First-principles data

When Fe2 Hf3 Ru1 [No. 123] is calculated with r²SCAN, the unscreened Drude plasma frequency ħω_p is 3.40 eV, the smallest principal Drude plasma energy ħω_p is 3.03 eV, the lowest plasmon frequency is 13.06 eV, the solar absorptance of an opaque sample is 46 %, the visible light transmission (VLT) through a 10 nm film is 23 % and the energy width ΔE of the hyperbolic window is 0.00 eV.